First-principles data

crystal, symmetry, theory, result
tetragonal CoAuSn4, P4/mmm, r2SCAN, elastic constant C11 113 GPa; elastic constant C12 63.9 GPa; elastic constant C13 60.0 GPa; elastic constant C33 123 GPa; elastic constant C44 16.7 GPa; elastic constant C66 35.0 GPa
orthorhombic RbKSbF5, Cmcm, r2SCAN+rVV10, elastic constant C11 61.4 GPa; elastic constant C12 14.2 GPa; elastic constant C13 30.0 GPa; elastic constant C22 34.3 GPa; elastic constant C23 18.2 GPa; elastic constant C33 60.8 GPa
monoclinic Y4Sb2TeSe, P2/m, r2SCAN+rVV10, elastic constant C46 22.9 GPa
triclinic BaAg2SnTeSe3, P1, r2SCAN+rVV10, elastic constant C24 3.9 GPa; elastic constant C25 -4.3 GPa; elastic constant C26 -3.8 GPa; elastic constant C34 5.0 GPa; elastic constant C35 -5.5 GPa; elastic constant C36 -1.8 GPa